Simulation summary

- amorphous-phase InGaZnO₄, O atom (bonded to 1 In and 2 Ga; 2.78 Å from the defect) at an O vacancy holding one H (charge -1; as H on metal; the missing O was bonded to 3 In and 1 Zn; nearest metals Zn at 1.7 Å, In at 2.0 Å, In at 2.3 Å, In at 2.3 Å and Zn at 3.0 Å): r2SCAN meta-GGA (remark: not checked against measurements; a learned potential made the glass; it may ionize in a larger cell; metals trap two of the electrons, and in HSE06 such forms are almost never as stable as charge +1; without the cell's charged background, about 0.2 eV higher per unit of positive charge; with the core hole its sign may differ) initial-state contribution to the O 1s binding energy shift from the average over O atoms in the defect-free film -0.23 eV, O 1s BE shift (initial state only, same atom, defective minus pristine) 0.05 eV